Compound; Space group; System; Method; Remark; Lowest stable charge [e]
ordered Ga0.5Al0.5Sb; P-4m2, no. 115; Pd substitutional on Al, chemically ordered alloy; HSE06; "a charge may not be stable; a further charge may be stable"; -2